Calculated properties

According to HSE06, MoRu2Ni2 (I4mm) has an elastic modulus C33 of 357.1 GPa, an elastic modulus C44 of 180.8 GPa, an isotropic Poisson ratio (VRH) of 0.318, an isotropic aggregate V_P of 6.306 km s⁻¹, a transverse elastic wave velocity in the polycrystal of 3.260 km s⁻¹ and a Debye characteristic temperature from elastic data of 467.6 K.